{"compound": "RuNi5Cu2", "space_group": "P-6m2", "method": "PBEsol", "cell volume per atom [Å^3/atom]": 11.1}
{"compound": "Sr2AgHgBi2", "space_group": "P3m1", "system": "-0.75% biaxial strain in the (0001) plane", "method": "MACE-MPA-0 (machine-learned potential)", "cell volume per atom [Å^3/atom]": 32.1}
{"compound": "ordered Rb0.5K0.5Cu2Cl2I", "space_group": "Pm", "system": "under biaxial strain of +4.5% in the (100) plane", "method": "r²SCAN", "cell volume per atom [Å^3/atom]": 27.2}
{"compound": "ordered Ga0.2In0.6Al0.2N", "space_group": "R3m", "system": "[11-20] axis strained uniaxially by -1.5%", "method": "HSE06", "cell volume per atom [Å^3/atom]": 13.5}